When undoped InGaO3 (β-Ga2O3 type, C2/m) is measured, the band gap is 3.3 eV (approximate). Within r2SCAN, an iridium atom occupying a gallium lattice site in hexagonal InGaO$_{3}$ (1 out of 6) (remark: doubtful: the moment doesn't fit the electron count, so bands are partly filled on this k-mesh) is found to have a computed largest E$_{g}$ near the Fermi energy of 0.335 eV.
Within HSE06, an indium atom occupying an aluminum lattice site (site 3 of 4) in Ga$_{3}$Al$_{4}$As$_{2}$Sb$_{5}$ (space group P1, #1) (1 out of 8) is found to have a computed largest E$_{g}$ near the Fermi energy of 1.133 eV and a computed electronic gap between occupied and empty levels of 1.133 eV.
In the lab, undoped AlN (adamantine, P63mc) shows a band gap of 6.2 eV (300 K). As substituting for N (site 2 of 5) in AlN (space group R3m) (1 in 35) was studied in HSE06, where its computed largest E$_{g}$ near the Fermi energy equals 4.019 eV and its computed electronic gap between occupied and empty levels equals 4.019 eV.
Sb substituting for S in Be2SSe (space group I-42d) (1 in 8) was studied in HSE06 (remark: doubtful: differences from other cells or methods may come from unequal k-meshes, smearings or other settings), where its computed largest E$_{g}$ near the Fermi energy equals 1.369 eV, its net magnetic moment of the simulation cell (spin only) equals 1 μ_B and its maximum local spin moment equals 0.438 μ_B.